Task: estimate the WC result for MnGaSn in I4mm (remark: not the ground state; doubtful: it includes the strain energy of another functional's geometry).
Answer: formation energy 0.1 eV atom⁻¹

Task: estimate the PET-MAD-S 1.6 (machine-learned potential) result for Cu2Sn2AsBiSb2 in C2.
Answer: formation energy 0.1 eV atom⁻¹

Q: What does DFT-HSE06 give for Y3AlC in Pm-3m (remark: doubtful: it includes the strain energy of another functional's geometry)?
A: The formation energy is -0.6 eV atom⁻¹.

Task: estimate the PET-OMAD-S (machine-learned potential) result for PbCd2SeS2 in Cm.
Answer: formation energy -0.5 eV atom⁻¹